DFT (PBEsol) gives ZrTiCo2Ni2Zn2 [P-4m2] (remark: doubtful: the cell and its end members may not have kept one structure) a mixing enthalpy with respect to I4̄m2 TiCoNiZn and I4̄m2 ZrCoNiZn of 5.844 meV/atom.

DFT (PBEsol) gives ordered Zr₀.₇₅Ti₀.₂₅CoNiZn [I4̄2m] (remark: doubtful: the cell and its end members may not have kept one structure) a mixing enthalpy with respect to I4̄m2 TiCoNiZn and I4̄m2 ZrCoNiZn of 0.517 meV/atom.